DFT results

When Ag2ZnSiTe4 (space group I-42m) is calculated with r2SCAN, the computed direct gap Eg,dir is 0.482 eV. We ran TASK on NaTe (space group P-1) and found that its computed direct gap Eg,dir is 1.353 eV. When NbNi5 (space group F-43m) is calculated with PBEsol, the cell volume per atom is 11.5 Å^3/atom. When FeCu2Ga4 (space group I4/mmm) is calculated with PBEsol, the computed energy gap is 0.00 eV. We ran CHGNet 0.3.0+D3(BJ) (machine-learned potential) on As2SSe2 (space group R-3m) ((0001) biaxial strain, ε = -3%) and found that its cell volume per atom is 21.3 Å^3/atom. When AcAgOTe (space group P4/nmm) is calculated with PBEsol, the harmonic mean of the directional hole effective masses is 0.311 m0, the modulus of rigidity (Hill average) is 31.14 GPa, the E_Hill is 80.75 GPa, the elastic modulus C11 is 131.2 GPa and the elastic modulus C12 is 46.52 GPa. When CsLaSe2 (space group R-3m) is calculated with r2SCAN, the enthalpy of formation is -2.10 eV atom⁻¹. We ran MN15-L on LiO8 (space group Cm) (remark: doubtful: the cells may differ in a second way, such as a distortion that only some of them made, so their differences needn't come from the stated change) and found that its DOS near EF (about ±0.2 eV) is 0.250 states/eV per atom. We ran r2SCAN+D3(BJ) on HfSn2Se6 (space group R-3) (+1.2% [11-20] uniaxial strain) and found that its energy difference ΔE with respect to the unstrained lattice is 1.055 meV per atom and its applied uniaxial stress (σ > 0 for tension) is 1.069 GPa. We ran HSE06 on Hf3ZrO8 (space group C2/m) and found that its computed energy gap is 5.39 eV. We ran MS-PBEl on CaZnP (space group C2/m) and found that its effective mass of electrons is 0.39 m0. When Ag2CdZrS4 (space group I-42m) (-1.5% (100) biaxial strain, out-of-plane dimension fixed) is calculated with DD-r2SCANH, the computed energy gap is 2.68 eV. When Pd2RhAl3 (space group P-3m1) is calculated with PBEsol, the enthalpy of formation is -0.93 eV atom⁻¹. We ran optPBE-vdW on Na2Li4PSb (space group Pmm2) and found that its effective mass of electrons is 0.33 m0. When Sr2Ni2In3Sn3 (space group C2) is calculated with MACE-MPA-0 (machine-learned potential), the modulus of rigidity (Hill average) is 21.82 GPa, the E_Hill is 57.49 GPa, the highest Γ-point phonon frequency of the simulation cell is 211.5 cm⁻¹, the energy relative to the composition-weighted average of SrNiSn3 and SrNiIn3 in their I4mm forms is -16.14 meV per atom, the Voigt-Reuss-Hill Poisson ratio ν_VRH is 0.318 and the vL (polycrystal) is 3.530 km/s. When CaMgZnAl (space group F-43m) is calculated with OFR2, the enthalpy of formation is -0.14 eV atom⁻¹.